Calculated properties

NaCo2S4 (space group P2/m); r²SCAN; bulk modulus B 52 GPa
TiIr3O8 (space group P2); PBEsol; shear modulus 78.9 GPa; Young's modulus 215 GPa
SrGe2VO6 (space group C2); G0W0@HSE06; minimum direct quasiparticle gap within a single spin channel (G_0W_0, HSE06 starting point) 3.34 eV; exchange splitting of the conduction band minimum from G0W0 on top of HSE06 0.59 eV; HSE06+G0W0 band gap 3.28 eV; VBM spin splitting (G0W0, HSE06 starting point) 0.18 eV
Ni4Co3V9B18N18Cl32 (space group P3m1); r²SCAN; cell volume per atom 18 Å³/atom
CrCoIrPdPtZn3 (space group P4mm); r²SCAN; site magnetic moment (max.) 2.68 μ_B; μ0M 0.00 T; unsigned degree of spin polarisation at EF 0.00 %; E(lowest non-FM order) − E(FM) -51.2 meV per magnetic atom
CuZn2AlTe4 (space group I-42m); BEEF-vdW; magnetic moment 0.0 Bohr magnetons per atom
TiVAs2 (space group P2_1/m); PBEsol; magnetic moment 0.0 Bohr magnetons per atom
KMgAs (space group P4/nmm); r²SCAN+rVV10; heat of formation -0.9 eV/atom
MnAl3N4 (space group Cm); r²SCAN; magnetic moment 0.5 Bohr magnetons per atom
Co2GeS4 (space group I-42m); r²SCAN; bulk modulus B 46 GPa
Sr21Bi8Br18 (1 0 0) (space group Fm-3m); r²SCAN (remark: may be polar); surface energy per unit area 0.3 J/m^2
MgTi3O6 (space group R-3); r²SCAN+U; magnetic moment 0.0 Bohr magnetons per atom
SrAg2F4 (space group R-3m); r²SCAN+rVV10; bulk modulus B 64 GPa
La2TiAu4O2 (space group Cmcm); r²SCAN; cell volume per atom 19 Å³/atom
orthorhombic dimanganese boride (1 1 1); r²SCAN; surface energy per unit area 2.7 J/m^2
Bi2ZrO5 (space group P21/c); r²SCAN+rVV10; cell volume per atom 14 Å³/atom
Ca3LaMnBi5 (space group Pmm2); r²SCAN; heat of formation -0.8 eV/atom
TaSn (space group P6/mmm); r²SCAN; cell volume per atom 23 Å³/atom
Ca4Ru3VO14 (space group C2); r²SCAN+U; site magnetic moment (max.) 1.41 μ_B; μ0M 0.00 T; E(lowest non-FM order) − E(FM) -83 meV per magnetic atom
Nb2NiAl3 (space group P63/mmc); r²SCAN; bulk modulus B 169 GPa
TiMo4Mn3 (space group R-3m), (21-31) surface; r²SCAN; surface energy per unit area 2.5 J/m^2
Cs2Cd3Te4 (space group Ibam); r²SCAN+rVV10; heat of formation -0.9 eV/atom
BaWCu2 (space group P-3m1); r²SCAN; cell volume per atom 24 Å³/atom
YIn3N4 (space group Pnma); r²SCAN; cell volume per atom 16 Å³/atom
Mn5BeB2 (space group I4/mcm), (211) surface; r²SCAN; surface energy per unit area 2.6 J/m^2
CuPt3CrS5 (space group P3m1); r²SCAN+rVV10; cell volume per atom 17 Å³/atom
Au2IrO3 (space group C2/m); r²SCAN; crystallographic density Dx 12.44 g cm⁻³; energy relative to competing phases 192 meV atom⁻¹; E_coh per atom 4.07 eV/atom; N(EF) 0.33 per eV per atom
AlO(CO3) (space group Ama2); r²SCAN+rVV10; cell volume per atom 12 Å³/atom
senarmontite (diantimony trioxide); r²SCAN+rVV10; shear modulus 18 GPa; Young's modulus 44 GPa
NbO2F (space group P4mm); a fit to the RPA's screening (on r²SCAN's bands); screening wave vector 1.16 Å⁻¹
Mo3Re2C4 (space group P6_3/mmc); r²SCAN; crystallographic density Dx 12.18 g cm⁻³; energy relative to competing phases 7 meV atom⁻¹; E_coh per atom 7.06 eV/atom; N(EF) 0.26 per eV per atom
RhSiSe3Cl (space group P3m1); r²SCAN+rVV10; magnetic moment 0.0 Bohr magnetons per atom